Simulation summary

compound & case & method & remark & thermochemical reaction threshold ΔE(0 K) [eV] \\
\hline
process GeCl2(NH2)(g) + e⁻ → GeCl(NH2)(g) + Cl⁺(g) + 2e⁻ & - & PBE0-D3(BJ)//ωB97X-D3(BJ) & not checked against measurements & 15.02 \\
gas-phase dissociative ionization e⁻ + SiF3(OMe) → SiF3⁺ + OCH3 + 2 e⁻ & - & B2GP-PLYP-D3(BJ)//ωB97X-D3(BJ) & not checked against measurements & 14.48 \\
electron-induced cleavage of a free Mo(CO)(PF3) molecule into neutral Mo(PF3), the CO⁺ fragment ion and 2 outgoing electrons & - & ωB97M-V//ωB97X-D3(BJ) & not checked against measurements; a ground state's spin is unsure & 15.90 \\
the gas-phase dissociative electron attachment e⁻ + Ru(OAc) → Ru + OAc⁻ & - & B2GP-PLYP-D3(BJ)//ωB97X-D3(BJ) & not checked against measurements; an atom's spin-orbit lowering may be too small & 0.45 \\
gas-phase dissociative ionization e⁻ + Ru(EtCp)(CO)2 → Ru(EtCp)(CO)⁺ + CO + 2 e⁻ & - & B2GP-PLYP-D3(BJ)//ωB97X-D3(BJ) & not checked against measurements & 8.66 \\
gas-phase dissociative ionization e⁻ + SiF2(NEt2) → SiF(NEt2) + F⁺ + 2 e⁻ & - & CCSD(T)//ωB97X-D3(BJ) & not checked against measurements & 21.80 \\
gas-phase dissociative ionization e⁻ + MoCl(NCMe)2 → MoCl(NCMe)⁺ + MeCN + 2 e⁻ & NCMe: acetonitrile & ωB97M-V//ωB97X-D3(BJ) & not checked against measurements & 7.02 \\
process TaCl3Br(g) + e⁻ → TaCl3(g) + Br⁺(g) + 2e⁻ & - & PBE0-D3(BJ)//ωB97X-D3(BJ) & not checked against measurements; includes a large, rough spin-orbit shift; a ground state's spin is unsure & 15.52 \\